First-principles data

At the GGA-PBEsol level, Cu<sub>2</sub>Sc<sub>2</sub>Sr<sub>3</sub>O<sub>5</sub>Se<sub>2</sub> (I4/mmm) shows a directionally averaged hole effective mass (harmonic mean) of 0.779 m_0, a shear modulus (VRH average) of 35.75 GPa, an E<sub>VRH</sub> of 95.45 GPa, a C11 of 181.2 GPa and a C12 of 94.61 GPa.

According to BLYP, Lu<sub>6</sub>WO<sub>12</sub> (lutetium tungsten oxide) (R-3) has a calculated band gap E<sub>g</sub> of 2.74 eV.

At the HSE level, SrScAgTe3 (Cmcm) shows a polycrystalline transverse sound velocity of 1.696 km/s and a Θ<sub>D</sub> (elastic) of 183.5 K.

According to mBEEF, Cs<sub>2</sub>RbI<sub>3</sub> (cesium rubidium iodide) (P-3m1) (constrained to the Cs<sub>2</sub>RbBr<sub>3</sub> lattice) has a calculated E<sub>g</sub> (direct) of 5.168 eV.